DFT results

| formula | space group | case | method | remark | result |
|---|---|---|---|---|---|
| ordered BaPdTe0.75Se0.25 | Imm2 | biaxially strained by +3% in the (010) plane | PBEsol | without LO-TO splitting | ω_max(Γ) 142 cm⁻¹ |
| Sc3PtRh2Ga3 | P-62m | - | HSE06 | - | calculated energy gap 0.0 eV |